Within r2SCAN+SOC, Sc5AsTe4 (Immm) is found to have a calculated E_g of 0.00 eV. Lu3Se2S (Immm) was studied in r2SCAN, where its calculated E_g equals 0.00 eV. Within PBEsol+DMFT, MnLi3Zn4 (P4/mmm) is found to have a calculated E_g of 0.00 eV. monoclinic Na2Co2TeO6 was studied in r2SCAN (remark: doubtful: the cells may differ in a second way, such as a distortion that only some of them made, so their differences needn't come from the stated change), where its calculated E_g equals 0.43 eV.